{"formula": "Ti3ZrSi8", "sg": "Amm2, No. 38", "case": "ε_[010] = +0.8%, uniaxial", "xc": "DFT (r2SCAN)", "unit-cell edge length a [Å]": 7.162, "b-axis lattice constant [Å]": 3.603, "c [Å]": 13.88, "ρ_calc [g/cc]": 4.261, "mean distance to the closest neighbouring atom [Å]": 2.507, "d_min(Ti–first shell) [Å]": 2.589}
{"formula": "alpha-Fe", "xc": "DFT-PBEsol", "elastic stiffness constant C44 [GPa]": 125.4, "largest atomic spin magnetic moment [Bohr magnetons]": 2.084, "polycrystalline transverse sound velocity [km s⁻¹]": 3.450, "elastic Debye temperature θD [K]": 518.7, "observed": "C44 = 117 GPa (298 K, ambient conditions), ordered moment = 2.2 μB (bcc, for Fe, 0 K, neutron diffraction), transverse speed of sound = 3224 m/s (293 K, soft iron), Debye temperature = 453 K (calorimetric, fitted to heat capacity curve)"}